Simulation summary

## an extra O atom in amorphous W50Si20N30, mean over cells, without zero-point energy
RPBE on rescaled r2SCAN geometries results
remark: not checked against measurements; an unconverged hop may be higher; for H in metallic glasses such barriers are mostly above the measured ones; a learned potential made the glass
Ea per atom for permeation from triplet O2(g): -0.20 eV
Ea for diffusion: 2.42 eV